Calculated properties

- titanium carbide (TiC) [Fm3̄m], iridium diffusion via vacancies, on Ti's site, paired with a vacancy of Ti: PBEsol on r²SCAN geometries (remark: the same calculation in r2SCAN missed its lab check) Q at fixed vacancy concentration 6.23 eV
- ferroelectric orthorhombic hafnia, tungsten on the hafnium site, charge 0, spin 1, about C1 symmetry, nucleus: Hf with 7 O at 2.03 to 2.27 Å, 3.39 Å from the atom with the most spin: HSE06 (remark: hardly checked against measurements for such a metal; the electron may be partly the host's own; the isotropic part lacks core polarization) Hf-177 isotropic HFCC 6.44 MHz, ¹⁷⁷Hf anisotropic hyperfine parameter b (A∥ = a + 2b) 0.27 MHz
- α-cristobalite SiO₂(101) surface with 4.9 single silanol groups/nm², reaction O-H* + O-AlMe2* → (O)2AlMe* + CH4 (later ligand exchange; following O-H* + AlMe3 → O-AlMe2* + CH4; the grafted Al is bonded to one O and one OH of the surface), 1.63 nm² cell: r²SCAN+rVV10 (remark: charges from the smooth valence density) Bader charge on the reacting O atom in the transition state -1.54 e, Bader charge on the reacting H atom in the transition state 0.53 e, Bader charge on the reacting Al atom in the transition state 2.40 e, Bader charge on the reacting C atom in the transition state -0.74 e
- 4H-silicon carbide [P6₃mc], boron-aluminum pair (B_{C}–Al_{Si}), in its lowest form at each charge: r2SCAN (remark: its two charges lie on unlike sites or axes; one charge would lose its carrier to a band; not checked against measurements) ε(+4/0) − E_v -0.33 eV, pressure derivative of the (+4/0) level position above the valence-band maximum 11 meV/GPa, ∂(E_CBM − ε(+4/0))/∂P -9 meV/GPa
- monoclinic zirconium dioxide [P2₁/c], tantalum-magnesium pair (Ta_{Zr}–Mg_{Zr}), charge 0, spin 1/2, about C1 symmetry: PBEsol on HSE06 geometries (remark: this charge is never the stable one) total spin-up minus spin-down population of the Mg atoms 0.00 electrons, total spin-up minus spin-down population of the O atoms 1.04 electrons, total spin-up minus spin-down population of the Ta atoms 0.00 electrons, total spin-up minus spin-down population of the Zr atoms -0.04 electrons
- alpha-aluminum oxide [R3̄c], hydrogen-zirconium pair (Hᵢ–Zr_{Al}), charge -1, spin 1/2, about C1 symmetry, nucleus: H with 1 Al at 1.68 Å and 1 Zr at 1.77 Å, part of the defect, 1.77 Å from the atom with the most spin: DD-PBE0 on HSE06 geometries isotropic hyperfine constant a of the ¹H nucleus -22.4 MHz, axial component b of the ¹H hyperfine tensor (with A∥ = a + 2b) 7.29 MHz, site spin magnetisation (Voronoi-cell integration) 0.053 electrons
- RuCp2 adsorbed on bare tetragonal SrTiO3(001), TiO2-ended, coverage 0.83 per nm², intact: r²SCAN+rVV10 (remark: not checked against measurements; the real surface's reconstruction is left out) E_ads (negative for stable adsorption) -0.92 eV
- amorphous In-Zn oxide (In:Zn = 1:2), O atom (neighbours Zn at 1.90 Å (which has 2 O), Zn at 2.00 Å (4 O), Zn at 2.07 Å (4 O), In at 2.12 Å (5 O); 2.78 Å from the defect) at an O vacancy holding one H (charge 0; as H on metal; the missing O was bonded to 1 In and 3 Zn; nearest metals Zn at 2.0 Å, Zn at 2.3 Å, Zn at 2.3 Å, In at 2.4 Å and Zn at 2.7 Å): LAK on r²SCAN geometries (remark: not checked against measurements; a learned potential made the glass; it may ionize in a larger cell; this form is never the stable one in HSE06) A_iso(¹⁷O) -74.0 MHz, smallest-magnitude ¹⁷O A-tensor principal component -60.0 MHz, ¹⁷O hyperfine coupling A_yy (intermediate-magnitude principal value) -60.0 MHz, largest-magnitude principal value of the ¹⁷O hyperfine tensor -101 MHz